Calculated properties

Q: What does DFT-r2SCAN give for interstitial H at the coincidence interface of Al-terminated θ-CuAl2(001) with TiN(001) (site of lowest segregation energy, one solute atom per 0.72 nm², near-coincidence match of 1:4 surface cells, in-plane rotation 0°, misfit accommodated by straining TiN 0.3% and 0.3%) (remark: an idealized interface, with no sites tried inside the TiN)?
A: The closest H-Ti separation at the solute atom is 1.88 Å, the closest H-Al separation at the solute atom is 1.95 Å and the V_Vor(H solute) is 11.7 Å3.

Q: What does DFT-r2SCAN give for the (011) twin boundary of C54 TiSi2 with an interstitial H atom (most stable site, one solute atom per 1.13 nm², with a the shortest axis and c the longest)?
A: The closest H-Ti separation at the solute atom is 1.83 Å, the closest H-Si separation at the solute atom is 1.92 Å, the net Bader charge of the H solute is -0.53 e and the V_Vor(H solute) is 9.3 Å3.